amorphous Hf2Si2O5N2, reaction Hf-O + NH3 → Hf-NH2 + H-O of one molecule with one Hf-O bond, at one 1.89 Å bond picked as typical, with the attacked Hf bonded to 3 O and 2 N, and the leaving O to 1 Si and 1 Hf at an angle of 157° to the bond, at the transition state | r²SCAN+rVV10 (remark: a learned potential made the glass; the attacked bond doesn't fully break) | Bader charge of the attacked Hf: 2.52 e | Bader charge of the leaving O: -1.43 e | Bader charge of the molecule's N: -1.36 e | Bader charge of the transferred H: 0.65 e